Simulation summary

crystal & symmetry & system & theory & remark & result \\
\hline
Al & Fm-3m & free-standing 1.15 nm thick (111) film, 5 atomic layers, with 7.3 O atoms/nm² adsorbed in an ordered layer on the top face & DFT-r2SCAN & this method missed its lab check on elements' work functions & (Φ$_{top}$ + Φ$_{bottom}$)/2 4.21 eV \\
(0001) surface of fluorinated α-Al$_2$O$_3$, 10.2 F atoms/nm² & - & ligand transfer F* + Hacac → acac* + HF, which hands acac to a top Al atom (originally bonded to 2 O and 2 F), 1.37 nm² cell & r2SCAN+rVV10 & the starting site has a lower form & O-Al distance of the newly formed bond in the product 1.79 Å \\